{"compound": "AsCs₃Ga₃H₃Sb₂", "space_group": "R3", "method": "WC", "remark": "doubtful", "hole effective mass m_h* harmonically averaged over directions [m₀]": 0.117}